Simulation summary

Compound  Symmetry  Case  Functional  Density of electronic states g(E) within roughly 0.4 eV on either side of the Fermi level [states/eV per atom]
A15 Nb$_{3}$Pt  Pm$\bar{3}$n  magnesium substitutional on platinum (Mg$_{Pt}$), 1 in 8  r²SCAN  0.965